Calculations on CH3CH2NHCH3 on Ru(0001) with optB88-vdW//rev-vdW-DF2 (remark: the same calculation in rev-vdW-DF2 missed its lab check on binding energies) yield a harmonic free energy of adsorption at 10 Pa and 200 °C of -0.14 eV, a harmonic free energy of adsorption at 10 Pa and 300 °C of 0.13 eV and a harmonic free energy of adsorption at 10 Pa and 400 °C of 0.39 eV.
Calculations on HBr adsorbed on Mo(111) with optB88-vdW//rev-vdW-DF2 (remark: the same calculation in rev-vdW-DF2 missed its lab check on binding energies) yield a harmonic free energy of adsorption at 10 Pa and 200 °C of 0.55 eV, a harmonic free energy of adsorption at 10 Pa and 300 °C of 0.76 eV and a harmonic free energy of adsorption at 10 Pa and 400 °C of 0.97 eV.
Calculations on O2 adsorbed on Si-terminated tetragonal MoSi2(112) with rev-vdW-DF2 (remark: this method missed its lab check on binding energies; the surface itself rearranges; some starts fell apart, so it may be short-lived) yield a harmonic free energy of adsorption at 10 Pa and 200 °C of -1.11 eV, a harmonic free energy of adsorption at 10 Pa and 300 °C of -0.87 eV and a harmonic free energy of adsorption at 10 Pa and 400 °C of -0.62 eV.